Calculated properties

formula; space group; system; theory; remark; result
amorphous HfO2 on amorphous In3GaZn2O8; -; "O atom (bonded to 4 Hf at 2.07 to 2.78 Å; 4.7 Å from the defect's centre; 4.0 Å into the amorphous HfO2 from the interface) at an O vacancy (charge +2; 0.4 Å into the amorphous HfO2 from the interface) in a stack"; HSE06 ΔSCF; "atoms' shifts narrowly missed their lab check; one small model of the interface; includes a wider rearrangement of the stack; atoms move off their sites"; O 1s chemical shift from the average binding energy in the bulk-like region of the amorphous HfO₂ in the absence of the defect 0.46 eV
adsorbate-free Rh(111); -; band of the up-and-down vibration of H bonded to three Rh (one mode per cell) at the reacting site before the step Cl* + H* → HCl (earlier: HCl dissociates at a bond to H), 1.0 nm² cell; PBEsol; such values missed their lab check in r2SCAN+rVV10; vibrational frequency in the harmonic approximation 1138 cm^-1
AlN:Ca,Zr (8.33 and 8.33 cat%, respectively), layered hexagonal structure with the layers fixed flat; -; clamped to the wurtzite phase's (0001) plane at -3% biaxial strain, one quasi-random Al40Ca4Zr4N48 cell; HSE06 on r2SCAN+rVV10 geometries; not checked against measurements; "VBM relative to the wurtzite film's VBM (anion-aligned) 0.26 eV; anion-aligned CBM shift from the wurtzite film 0.33 eV"
aluminium nitride (AlN); -; N-site O (ON), net spin 0 μB at charge +1 and 1 μB at charge 0; HSE06; one charge is never the lowest (negative U); "(+/0) donor level above the valence band 5.31 eV; (+/0) donor level below the conduction band 0.28 eV"
a Si dangling bond (backed by three O) near the interface of SiO2 on Si(110); -; 4.3 Å into the amorphous SiO2 from interface 2, total charge 0, reaction: Si-H + HF → Si-F + H2; r2SCAN+rVV10; "one path at one site in one model; not checked against measurements"; reverse reaction barrier 2.57 eV
Ti on Si's site with added H near the interface of HfO2/SiO2 on Si0.75Ge0.25(001) strained to Si; -; 3.2 Å into the Si0.75Ge0.25 from interface 1, the upper (001) face of Si0.75Ge0.25 against SiO2; HSE06; "one site in one model; not checked against measurements"; "hydrogen binding energy (> 0 if bound) relative to the interstitial 6.6 Å within Si₀.₇₅Ge₀.₂₅, EF at mid-gap of Si₀.₇₅Ge₀.₂₅ 1.46 eV; E_bind(H) w.r.t. H_i 6.6 Å into Si₀.₇₅Ge₀.₂₅, positive if bound, EF at CBM(Si₀.₇₅Ge₀.₂₅) 1.11 eV"
cubic In₃AlAs₄; P4̄3m, cubic; In-site K (KIn), an ordered alloy; HSE06; a charge may not be stable; "zero-phonon line for hole capture in charge state -1 0.57 eV; relaxation energy E_rel (hole capture, initial charge -1) 0.43 eV; classical NMP hole-capture barrier (initial charge state -1) 0.01 eV"
polar orthorhombic (Pca21) HfO₂ with Ba on 6.25% of the cation sites and compensating vacancies on 3.12% of the O sites; -; (111) film at +2% biaxial strain, one quasi-random Hf30Ba2O62 cell; PBEsol; not checked against measurements; "a-axis lattice parameter 5.268 Å; b lattice parameter 5.064 Å; c lattice parameter 5.141 Å"
the second transition state in the aqueous cleavage of the Si-N bond of Si(OH)3-NH2 (a cluster model of silicon nitride) by HF; -; "6 further explicit waters, etchant at 1 mol/L, associative path; at this point: Si-N breaks and H transfer"; ωB97M-V/SMD//B3LYP-D4; -; "Wiberg bond index (WBI) for the Si-N bond to the departing group 0.18; IAO net charge q(Si) of the central atom 1.95 e; intrinsic atomic orbital (IAO) charge of the departing nitrogen -0.82 e"
borophosphosilicate glass with a 3:2:14 molar ratio of boron to phosphorus to silicon (model composition Si₂₈B₆P₄O₇₅); -; reaction P-O + HCl → P-Cl + H-O of one molecule with one P-O bond, at one 1.56 Å bond picked as typical, with the attacked P bonded to 4 O, and the leaving O to 1 P and 1 Si at an angle of 138° to the bond, before the molecule comes; r2SCAN+rVV10; the glass is a bond-switching model; "Bader charge on P at the site of attack 3.77 e; Bader charge q(O) of the leaving atom -1.59 e"
a-GeSe₂; -; reaction Se-Se + CH3OH → Se-OCH3 + H-Se of one molecule with one Se-Se bond, lowest found in a search over such bonds; r2SCAN+rVV10; "this method missed its lab check on reaction energies; a learned potential made the glass"; ΔrE relative to the infinitely separated molecule and glass, negative if exoergic 0.68 eV
(110) face of silicon with F at a coverage of 0.8 nm⁻² substituting for H in an original termination of one H per outermost atom; -; recoil ejection of F from the surface, kick along the outward normal to the F atom, which has 1 F-Si bond to the surface and is outermost, 1.25 nm² cell at 0 K, one trajectory after a recoil of 7.016 eV; r2SCAN molecular dynamics; -; "ΔPE at 6.61 fs 1.31 eV; ΔPE at 14.26 fs 2.85 eV; ΔPE at 23.14 fs 3.97 eV; ΔPE at 33.64 fs 4.80 eV; ΔPE at 45.64 fs 5.37 eV; ΔPE at 60.64 fs 5.66 eV"
bilayer of ZrSSe (S-Zr-Se from the bottom) on ZrSSe (Se-Zr-S from the bottom) in AcB CaB stacking; -; sites lettered from the bottom, anions in capitals; HSE06 on r2SCAN+rVV10 geometries; not checked against measurements; "Γ-point valence band edge referenced to the upper vacuum level -6.465 eV; layer-resolved VBM weight (layer 1, numbered bottom to top) 53 %; layer-resolved VBM weight (layer 2, numbered bottom to top) 47 %; CBM at M vs. vacuum (top surface) -5.039 eV; contribution of layer 1 from the bottom to the conduction band minimum 49 %; contribution of layer 2 from the bottom to the conduction band minimum 51 %"
rearranged form of bare β-Si3N4(0001), after adsorbing 5.3 H per nm²; -; removal of one surface atom as NH3(g), 1.50 nm² cell; rev-vdW-DF2//r2SCAN+rVV10; "not checked against measurements; a rebuilt layer, which a real surface needn't reach; an upper bound"; lowest removal energy found among the sites, with any ligands supplied by the surface 4.14 eV
Au; Fm-3m; S on Au's site at the 1/2⟨110⟩ 60° dislocation, Burgers vector 1/2⟨110⟩, line along ⟨110⟩, glide plane (111), one defect per 8.7 Å of line; PBEsol; -; "dNN(S) in the bulk 2.54 Å; Löwdin atomic charge on S (bulk) -0.54 e"
adsorbate-free Ir(111); -; "C atom (in C8H24N4Ta; bonded to 3 H and N; one of 8 alike) of the adsorbed product of the step Ta(NMe2)5 → Ta(NMe2)4* + NMe2*, coverage 0.98 per nm²"; PBEsol ΔSCF on r2SCAN+rVV10 geometries; "not checked against measurements; the product may have lower forms"; C 1s XPS chemical shift vs. C bonded to 3 H and N in gas-phase Ta[N(CH3)2]5 (adsorbate-free surface work function added) -0.14 eV
gas-phase dissociation In(NH2)(NHtBu)2⁻ → In(NHtBu)2 + NH2⁻; -; -; ωB97M-V//ωB97X-D3(BJ); not checked against measurements; 0 K dissociation energy 3.03 eV
cadmium(II) telluride (CdTe); -; antisite Cd on the Te sublattice (CdTe), charge +2, atom: Cd with 4 Cd at 3.32 to 3.44 Å, part of the defect; PBEsol ΔSCF on r2SCAN geometries; such values missed their lab check, which had only other elements; EB(Cd 3d) − EB(Cd 3d, perfect crystal) 1.03 eV
the aqueous conversion of [Zr(C4H4O5)(H2O)5]²⁺ (distorted capped trigonal prismatic, singlet, ligand bound by 1 alcohol O and 1 carboxyl O, protonated at carboxyl O) to [Zr(C4H4O5)(H2O)6]²⁺ (dodecahedral, singlet, ligand bound by 1 alcohol O and 1 carboxyl O, protonated at carboxyl O); -; "balanced by liquid water; ligand, in any protonation state: L-malate"; ωB97M-V/SMD//B3LYP-D4 with no outer waters; not checked against measurements; standard free energy change ΔG° at 25 °C 7.1 kJ/mol
amorphous ZrF4; -; reaction ZrH2* + F* + H2(g) → ZrH3* + HF(g) at a top Zr atom (originally bonded to 6 F), 1.39 nm² cell; r2SCAN+rVV10; "not checked against measurements; one site of one small amorphous model"; ΔE of ligand uptake 1.97 eV
monoclinic gallium sesquioxide; -; Si-Zn pair (SiGa–ZnGa), charge 0, on the Ga site with 4 O at 1.84 to 1.87 Å, atom: Si with 4 O at 1.62 to 1.67 Å, part of the defect; HSE06 ΔSCF on r2SCAN geometries; "such values missed their lab check; the frozen core may make Si's shifts 10 to 20% too large"; Si 2p core-level binding energy shift relative to substitutional Si on the Ga site in charge state +1 -0.53 eV
In-Ga-Zn oxide (amorphous, 3:2:1 metal atomic ratio); -; "Ga atom (bonded to 4 O; 3.27 Å from the defect) at an O vacancy (charge +2; the missing O was bonded to 4 In; nearest metals In at 2.4 Å, In at 2.4 Å, In at 2.6 Å, In at 2.7 Å and Ga at 3.3 Å)"; r²SCAN; "such values missed their lab check; a learned potential made the glass; includes a lasting rearrangement of the glass"; "C_Q (e²qQ/h) of ⁷¹Ga 31.8 MHz; ηQ 0.80"
bond-breaking step HCHO* → HCO* + hydrogen adatom on ruthenium (0001) with a preadsorbed PF₃ density of 2.9 nm⁻²; -; 1.02 nm² cell; harmonic transition-state theory on RPBE//rev-vdW-DF2; any barrier to entering the layer is left out; log10 of the reactive uptake coefficient at 300 °C, excluding site blocking by the layer -0.7
Ge(100)-(2×1):H (one H on each dimer atom) with 3.1 H per nm² replaced by Cl; -; 1.28 nm² cell; r2SCAN+rVV10; -; "mean net atomic charge (Bader) of added Cl with 1 Ge neighbors -0.55 e; mean Cl-Ge bond length for added Cl bonded to 1 Ge 2.177 Å"
cubic carbon (C); Fd3̄m, cubic; Mg-O pair (MgC–OC), in its lowest form at each charge; HSE06; "the spin is unsure; it may have changed its form"; "formation energy relative to the unstrained crystal at +2% biaxial strain in the (001) plane, most stable orientation, defect charge 0 -1515 meV; formation energy at +1% strain under [110] uniaxial stress relative to the unstrained crystal, charge state 0, energetically most favourable orientation -454 meV"
gaseous SnH3(hmds); -; name: (bis(trimethylsilyl)amido)trihydridotin; G0W0@ωB97X-D3(BJ)//ωB97X-D3(BJ); not checked against measurements; "ionisation energy of occupied level 14, counted from the highest, degenerate levels grouped 16.3 eV; ionisation energy of occupied level 15, counted from the highest, degenerate levels grouped 17.1 eV; ionisation energy of occupied level 16, counted from the highest, degenerate levels grouped 21.9 eV; ionisation energy of occupied level 17, counted from the highest, degenerate levels grouped 22.5 eV; ionisation energy of occupied level 18, counted from the highest, degenerate levels grouped 22.8 eV; ionisation energy of occupied level 19, counted from the highest, degenerate levels grouped 24.8 eV"
low quartz (silicon(IV) oxide); -; Zr-vacancy pair (ZrSi–VSi), net spin 1 μB at charge -1 and 0 μB at charge -2; HISS; "the same atoms are lower as another defect; it has rearranged away from the named sites"; "offset ΔQ of the potential energy curve minima for charge states -1 and -2 3.15 amu^½ Å; largest atomic displacement between the -1 and -2 charge states 0.24 Å"
bare monoclinic HfO2(001); -; "surface Hf atom (bonded to 4 O, and to C of the adsorbate; 0.9 Å below the adsorbate-free surface's top heavy atom) beside intact adsorbed SiMe3(NHSiMe3), coverage 0.95 per nm²"; r2SCAN+rVV10; "the surface is metastable, as it has a lower form; at best metastable, as a reacted form is lower; a bond of the surface opens"; "shortest Hf–O bond length 1.90 Å; longest Hf–O bond 2.08 Å; r(Hf_surf–C_ads) 2.55 Å"
zinc monoxide (ZnO); -; Zn-site Rh (RhZn), charge 0, spin 3/2, about C3v symmetry, nucleus: O with 3 Zn at 1.96 Å and 1 Rh at 2.12 Å, 2.12 Å from the atom with the most spin, mean of 3 alike; HSE06; -; p-orbital spin population in the atom's PAW sphere 0.109 electrons
As-site-doped InAs (F-43m) with 2.8×10²⁰ P atoms per cm³ (1.56% of that sublattice); -; periodic array of neutral dopants, at the undoped r2SCAN+rVV10 lattice, no spin-orbit coupling; TASK on r2SCAN geometries; the same calculation in HSE06 missed its lab check; calculated dopant-induced band-gap change ΔEg between host-derived band edges 0.007 eV
O interstitial near the SiO₂/4H-SiC(11̄00) interface; -; 0.1 Å into the amorphous SiO2 from interface 2, bonded to 1 C + 2 Si at charge +2, bonded to 2 Si at charge -2; HSE06; "one site in one model; one charge is only metastable; its rebonding leaves an atom further out short of a bond; its depth differs with its charge; this method missed its lab check"; "(0/-1) charge transition level above the VBM of 4H-SiC 3.42 eV; ε(0/-1) relative to the conduction band minimum of 4H-SiC, measured downward -0.28 eV; defect level (0/-1) above EV of a-SiO₂ 5.91 eV; (0/-1) charge transition level below the CBM of amorphous SiO₂ 1.56 eV"
a-InZnO (In:Zn = 1:1); -; O atom (bonded to 3 In and 1 Zn at 1.93 to 2.31 Å), defect-free, quenched sample 5; LAK on r2SCAN geometries; "such values missed their lab check; a learned potential made the glass"; ¹⁷O quadrupolar coupling constant C_Q 2.12 MHz